- WSr₂BaO₆ [C2/m, monoclinic]: mTASK computed bandgap energy 4.09 eV
- TaCa₃O₄ [P2/c, monoclinic]: SevenNet-l3i5 (machine-learned potential) (remark: without LO-TO splitting) ω_max(Γ) 578 1/cm
- Ni₂SrAs₂ [I4/mmm, tetragonal]: r2SCAN enthalpy of formation -0.74 eV atom⁻¹
- In₂ScN₃ [P3̄m1, trigonal], -1.5% (0001) biaxial strain, out-of-plane dimension fixed: LDA computed smallest valence-to-conduction band gap at the same k-point 1.224 eV
- V2MoO8 [Cmm2], +2% uniaxial strain along [001]: PBEsol lowest zone-center optical phonon frequency (negative if imaginary) -114.5 1/cm
- SnCdLi₂Br₆ [R3, rhombohedral], -1.5% biaxial strain parallel to (101̄0): MACE-MPA-0 (machine-learned potential) (remark: without LO-TO splitting) ω_max(Γ) 231 1/cm
- Au₄V [I4/mmm, tetragonal], -3% biaxial strain parallel to (001): r2SCAN out-of-plane strain ε⊥ for the (001) orientation 4.855 %
- PdRb₂H₆ [Fm3̄m, cubic], uniaxial [110] strain of -1.6%: r2SCAN (remark: without LO-TO splitting) ω_max(Γ) 1970 1/cm
- ordered CaGa₀.₅Al₀.₅ [R3m, rhombohedral]: r2SCAN+D3(BJ) bulk modulus B 31 GPa
- SnMg₄Se₂Te₃ [R3m, rhombohedral], +2% (0001) biaxial strain, out-of-plane dimension fixed: r2SCAN computed bandgap energy 0.38 eV
- NbLaBa₂O₆ [C2/m, monoclinic], uniaxial [100] strain of -1%: HSE06 computed bandgap energy 4.62 eV
- SrGeO3 [Pm-3m]: PBEsol density of states within about 0.2 eV of the Fermi energy 0.121 states/eV per atom
- SrMgS2O8 [R-3], +3% biaxial strain in the (0001) plane: vdW-DF3-opt1 E_strain 8.062 meV/atom, ⟨σ∥⟩ (tension positive) 3.734 GPa
- SiHF₃ [Cmc2₁, orthorhombic], at p = 4.5 GPa: r2SCAN+D3(BJ) mean atomic volume 10.8 Å³/atom
- ordered LiMg₀.₅Zn₀.₅ [Fm3̄m, cubic]: HSE06 density of states within about 0.2 eV of the Fermi energy 0.318 states/eV per atom, avg. Fermi velocity vF 10.76 10⁵ m/s, Voigt–Reuss–Hill shear modulus 17.46 GPa, isotropic Young's modulus in the Voigt–Reuss–Hill (VRH) scheme 43.94 GPa, elastic stiffness c11 38.56 GPa, elastic stiffness c12 26.22 GPa
- ordered Si₁.₅Ge₀.₅C [I4̄m2, tetragonal], -3% biaxial strain parallel to (100): PET-MAD-S 1.6 (machine-learned potential) mean atomic volume 12.6 Å³/atom